DFT results

With HSE06 on r2SCAN geometries, we obtain for a Ga atom (neighbours O at 1.83, 1.86, 1.87, 1.94 and 2.13 Å; nearest metal Ga at 2.91 Å; 5.11 Å from the defect) at an O vacancy (charge +1; the missing O was bonded to 3 Ga; nearest metals Ga at 1.9 Å, Ga at 2.1 Å, Ga at 2.4 Å, Ga at 2.4 Å and Ga at 3.2 Å) in amorphous Ga-Zn mixed oxide with a molar Ga-to-Zn ratio of 5:1 (remark: a learned potential made the glass; this form is never the stable one in HSE06) a net s spin on the atom (in its PAW sphere) of 0.002 electrons, a net p spin on the atom (in its PAW sphere) of 0.001 electrons and a net d spin on the atom (in its PAW sphere) of 0.001 electrons.
With LAK on r2SCAN geometries, we obtain for an O atom (neighbours Ga at 1.88 Å (which has 4 O), In at 2.11 Å (6 O), In at 2.12 Å (6 O); 2.48 Å from the defect) at an O vacancy (charge +1; the missing O was bonded to 1 In, 2 Ga and 1 Zn; nearest metals Ga at 1.8 Å, Ga at 1.9 Å, In at 2.2 Å, Zn at 2.2 Å and In at 3.7 Å) in a-InGaZnO (In:Ga:Zn = 2:1:1) (remark: a learned potential made the glass; this form is never the stable one in HSE06) a net s spin on the atom (in its PAW sphere) of 0.007 electrons and a net p spin on the atom (in its PAW sphere) of 0.063 electrons.
With LAK on r2SCAN geometries, we obtain for a Zn atom (neighbours O at 1.90, 2.00, 2.07 and 2.07 Å; nearest metal In at 2.87 Å; 2.81 Å from the defect) at interstitial H (charge 0; as H on metal; nearest metals Zn at 1.9 Å, Zn at 2.8 Å, Zn at 3.0 Å, In at 3.0 Å and In at 3.1 Å) in amorphous In-Zn mixed oxide with a molar In-to-Zn ratio of 5:1 (remark: a learned potential made the glass; this form is never the stable one in HSE06) a net s spin on the atom (in its PAW sphere) of -0.002 electrons, a net p spin on the atom (in its PAW sphere) of -0.002 electrons and a net d spin on the atom (in its PAW sphere) of 0.000 electrons.
Calculations on an H atom (neighbours Zn at 1.75 Å (which has 4 O), Zn at 1.90 Å (4 O); nearest O at 2.20 and 2.38 Å) with the most spin in its sphere at interstitial H (charge 0; as H on metal; nearest metals Zn at 1.7 Å, Zn at 1.9 Å, In at 2.7 Å, Ga at 3.1 Å and In at 3.3 Å) in a-InGaZnO (In:Ga:Zn = 3:1:2) with r2SCAN meta-GGA (remark: a learned potential made the glass; the structure isn't a minimum in HSE06; this form is never the stable one in HSE06) yield a net s spin on the atom (in its PAW sphere) of 0.212 electrons.
Calculations on an O atom (neighbours Ga at 1.88 Å (which has 4 O), Ga at 1.88 Å (3 O), In at 2.13 Å (6 O); 2.85 Å from the defect) at an O vacancy (charge +1; the missing O was bonded to 2 In and 1 Ga; nearest metals Ga at 1.8 Å, In at 2.1 Å, In at 2.7 Å, In at 2.9 Å and In at 3.7 Å) in amorphous In-Ga mixed oxide with a molar In-to-Ga ratio of 3:1 with r2SCAN meta-GGA (remark: a learned potential made the glass; this form is never the stable one in HSE06) yield a net s spin on the atom (in its PAW sphere) of 0.007 electrons and a net p spin on the atom (in its PAW sphere) of 0.062 electrons.
Calculations on an O atom (neighbours Zn at 2.05 Å (which has 4 O), In at 2.12 Å (5 O), In at 2.18 Å (3 O), In at 2.22 Å (6 O); 2.9 Å from the defect) at an O vacancy holding one H (charge 0; as H on metal; the missing O was bonded to 3 In and 1 Ga; nearest metals Ga at 1.9 Å, In at 2.3 Å, In at 2.5 Å, In at 2.8 Å and In at 2.9 Å) in low-density amorphous InGaZnO4 (5.53 g/cm³) with r2SCAN meta-GGA (remark: a learned potential made the glass; this form is never the stable one in HSE06) yield a net s spin on the atom (in its PAW sphere) of 0.005 electrons and a net p spin on the atom (in its PAW sphere) of 0.062 electrons.
Calculations on an In atom (neighbours O at 2.10, 2.14, 2.19, 2.23, 2.28 and 2.41 Å; H at 2.05 Å; nearest metal Ga at 3.13 Å; 2.05 Å from the defect) at an O vacancy holding two H (charge +1; as two H on metals; the missing O was bonded to 1 In and 2 Ga; nearest metals Ga at 1.8 Å, In at 2.4 Å, In at 3.1 Å, Ga at 3.3 Å and Ga at 3.4 Å) in amorphous In-Ga mixed oxide with a molar In-to-Ga ratio of 1:2 with r2SCAN meta-GGA (remark: a learned potential made the glass; this form is never the stable one in HSE06) yield a net s spin on the atom (in its PAW sphere) of -0.004 electrons, a net p spin on the atom (in its PAW sphere) of 0.000 electrons and a net d spin on the atom (in its PAW sphere) of 0.007 electrons.
Calculations on an In atom (neighbours O at 2.12, 2.17, 2.18, 2.19 and 2.20 Å; nearest metal Zn at 2.87 Å; 2.19 Å from the defect) at an O vacancy (charge +1; the missing O was bonded to 3 In and 2 Zn; nearest metals Zn at 1.8 Å, In at 2.2 Å, In at 2.4 Å, Zn at 2.5 Å and In at 2.7 Å) in amorphous In-Zn mixed oxide with a molar In-to-Zn ratio of 1:2 with HSE06 on r2SCAN geometries (remark: a learned potential made the glass; it may ionize in a larger cell; this form is never the stable one in HSE06) yield a net s spin on the atom (in its PAW sphere) of 0.042 electrons, a net p spin on the atom (in its PAW sphere) of 0.036 electrons and a net d spin on the atom (in its PAW sphere) of 0.011 electrons.
Calculations on an H atom (neighbours Zn at 1.73 Å (which has 4 O), Zn at 2.00 Å (4 O); nearest O at 2.56 and 2.62 Å) with the most spin in its sphere at interstitial H (charge 0; as H on metal; nearest metals Zn at 1.7 Å, Zn at 2.0 Å, Ga at 3.0 Å, Ga at 3.1 Å and Ga at 3.1 Å) in amorphous Ga-Zn mixed oxide with a molar Ga-to-Zn ratio of 1:1 with HSE06 on r2SCAN geometries (remark: a learned potential made the glass; this form is never the stable one in HSE06) yield a net s spin on the atom (in its PAW sphere) of 0.242 electrons.
With LAK on r2SCAN geometries, we obtain for a Zn atom (neighbours O at 1.94, 1.97, 2.01 and 2.02 Å; nearest metal Ga at 3.17 Å; 5.7 Å from the defect) at an O vacancy holding one H (charge 0; as H on metal; the missing O was bonded to 1 In, 1 Ga and 2 Zn; nearest metals Ga at 1.6 Å, Zn at 1.9 Å, In at 2.6 Å, Zn at 2.6 Å and Zn at 3.6 Å) in a-InGaZnO (In:Ga:Zn = 1:3:2) (remark: a learned potential made the glass; it may ionize in a larger cell; this form is never the stable one in HSE06) a net s spin on the atom (in its PAW sphere) of 0.003 electrons, a net p spin on the atom (in its PAW sphere) of 0.002 electrons and a net d spin on the atom (in its PAW sphere) of 0.002 electrons.
With r2SCAN meta-GGA, we obtain for a Ga atom (neighbours O at 1.79, 1.89, 1.89 and 1.89 Å; nearest metal Ga at 2.84 Å; 4.25 Å from the defect) at an O vacancy (charge +1; the missing O was bonded to 3 Ga; nearest metals Ga at 1.8 Å, Ga at 1.9 Å, Ga at 2.7 Å, Ga at 3.4 Å and Zn at 3.4 Å) in amorphous Ga-Zn oxide (Ga:Zn = 2:1) (remark: a learned potential made the glass; this form is never the stable one in HSE06) a net s spin on the atom (in its PAW sphere) of 0.005 electrons, a net p spin on the atom (in its PAW sphere) of 0.004 electrons and a net d spin on the atom (in its PAW sphere) of 0.001 electrons.
Calculations on an O atom (neighbours Ga at 1.87 Å (which has 4 O), In at 2.19 Å (5 O), In at 2.26 Å (4 O), In at 2.65 Å (6 O); 3.09 Å from the defect) at an O vacancy (charge +1; the missing O was bonded to 2 In and 1 Ga; nearest metals Ga at 1.7 Å, In at 1.9 Å, In at 2.7 Å, Ga at 3.1 Å and Ga at 3.3 Å) in amorphous In-Ga oxide (In:Ga = 1:1) with LAK on r2SCAN geometries (remark: a learned potential made the glass; this form is never the stable one in HSE06) yield a net s spin on the atom (in its PAW sphere) of 0.007 electrons and a net p spin on the atom (in its PAW sphere) of 0.090 electrons.
With HSE06 on r2SCAN geometries, we obtain for an In atom (neighbours O at 2.00, 2.05, 2.13 and 2.18 Å; nearest metal Zn at 3.15 Å; 2.49 Å from the defect) at an O vacancy (charge +1; the missing O was bonded to 1 In and 3 Zn; nearest metals Zn at 1.5 Å, Zn at 2.1 Å, In at 2.5 Å, Zn at 3.5 Å and Ga at 3.6 Å) in a-InGaZnO (In:Ga:Zn = 2:1:2) (remark: a learned potential made the glass; it may ionize in a larger cell; this form is never the stable one in HSE06) a net s spin on the atom (in its PAW sphere) of 0.014 electrons, a net p spin on the atom (in its PAW sphere) of 0.013 electrons and a net d spin on the atom (in its PAW sphere) of 0.006 electrons.
With LAK on r2SCAN geometries, we obtain for an In atom (neighbours O at 2.12, 2.14, 2.15, 2.16 and 2.25 Å; nearest metal In at 3.21 Å; 4.45 Å from the defect) at an O vacancy (charge +1; the missing O was bonded to 2 In and 1 Ga; nearest metals In at 1.8 Å, In at 2.1 Å, Ga at 2.6 Å, Ga at 3.2 Å and Ga at 3.4 Å) in amorphous In-Ga mixed oxide with a molar In-to-Ga ratio of 2:1 (remark: a learned potential made the glass; this form is never the stable one in HSE06) a net s spin on the atom (in its PAW sphere) of 0.002 electrons, a net p spin on the atom (in its PAW sphere) of -0.001 electrons and a net d spin on the atom (in its PAW sphere) of 0.001 electrons.
With HSE06 on r2SCAN geometries, we obtain for an O atom (neighbours Zn at 2.10 Å (which has 4 O), In at 2.11 Å (5 O), In at 2.16 Å (6 O), In at 2.25 Å (5 O); 2.43 Å from the defect) at interstitial H (charge 0; as H on metal; nearest metals Zn at 1.8 Å, Zn at 1.8 Å, In at 2.9 Å, In at 3.0 Å and Zn at 3.2 Å) in amorphous In-Zn mixed oxide with a molar In-to-Zn ratio of 1:1 (remark: a learned potential made the glass; the structure isn't a minimum in HSE06; this form is never the stable one in HSE06) a net s spin on the atom (in its PAW sphere) of 0.004 electrons and a net p spin on the atom (in its PAW sphere) of 0.080 electrons.
With r2SCAN meta-GGA, we obtain for an O atom (neighbours Zn at 1.97 Å (which has 3 O), In at 2.12 Å (5 O), Zn at 2.14 Å (5 O), Zn at 2.14 Å (4 O); 2.59 Å from the defect) at interstitial H (charge 0; as H on metal; nearest metals Zn at 1.7 Å, Zn at 1.7 Å, In at 3.0 Å, Ga at 3.3 Å and Zn at 3.7 Å) in a-InGaZnO (In:Ga:Zn = 5:1:6) (remark: a learned potential made the glass; the structure isn't a minimum in HSE06; this form is never the stable one in HSE06) a net s spin on the atom (in its PAW sphere) of 0.004 electrons and a net p spin on the atom (in its PAW sphere) of 0.128 electrons.